## Ag2CdSiSeTe3 [Cm, #8]
r²SCAN results
remark: doubtful
direction-averaged hole mass m_h (harmonic mean): 0.244 mₑ

## ordered MgS0.6Te0.4 [Immm, #71]
GGA-PBEsol results
remark: doubtful: the gap is so narrow that the bands may be inverted
direction-averaged hole mass m_h (harmonic mean): 0.373 mₑ

## Al2Si2P3Br3 [P31m]
mTASK results
direction-averaged hole mass m_h (harmonic mean): 1.548 mₑ

## MgCdCoAs2O8 [P1, #1]
r²SCAN results
remark: doubtful
direction-averaged hole mass m_h (harmonic mean): 5.250 mₑ